SevenNet-0 (machine-learned potential) run on AgAlSiSe4 (I-4) finished: mean atomic volume = 25.6 Å³/atom
r2SCAN run on U2NiZnSn2 (P-6m2) (remark: doubtful) finished: mean atomic volume = 20.2 Å³/atom
r2SCAN run on CuMoSe4 (P-1) finished: mean atomic volume = 20.8 Å³/atom
PBEsol run on Ir4Cu (I4/m) finished: mean atomic volume = 13.6 Å³/atom